HSE06 predicts that the (10-12) surface of CdZnSe2 (P3m1) (ending in half a plane of Se over Zn, from the bulk band edges) has an E_vac − E_CBM of 5.00 eV.